Simulation summary

Compound	Symmetry	Case	Method	Remark	Result
Ba2SrHf3O9	P2/m	neutral O vacancy defect (site 3 of 4), pure-element reservoirs, 30-atom supercell	DFT-PBEsol	-	energy of formation 6.75 eV
Bi4S3Te3	Cm	substitutional Se on the S site (site 1 of 3), 1/9 substitution	SevenNet-l3i5+D3(BJ) (machine-learned potential)	-	substitution energy E_sub 0.20 eV
CrOCl (chromium(III) oxide chloride)	-	substitutional Se on the Cl site in a sheet, Se doping level: 25%	DFT-HSE06	doubtful	calculated largest gap near EF 1.621 eV; calculated E_LUMO − E_HOMO 1.621 eV; net μ_spin per cell 11 Bohr magnetons; maximum local spin moment 2.915 Bohr magnetons
TaMoS4	P-6m2	-	PBE+D3(BJ)	-	electronic DOS in a window of about ±0.4 eV centered on the Fermi energy 0.331 states/eV per atom
PbHgS2	R3m	-	DFT-r2SCAN	doubtful: it includes the strain energy of another functional's geometry	enthalpy of formation -0.35 eV atom⁻¹
delta-dinickel silicide	-	neutral Si vacancy defect, supercell size: 24 atoms, chemical potential limit: Ni-rich	DFT-PBEsol	-	energy of formation 0.67 eV
LiInNb2N4	F222	-	DFT-PBEsol	-	electronic DOS in a window of about ±0.4 eV centered on the Fermi energy 0.307 states/eV per atom
Ni4TiSi3	R3	-	DFT-r2SCAN	-	a-axis lattice constant 6.120 Å; unit-cell edge length c 8.705 Å; crystal density 6.474 g/cm3; ⟨dNN⟩ 2.365 Å; mean nearest-neighbour (NN) distance of titanium for a coordination number of 7 2.547 Å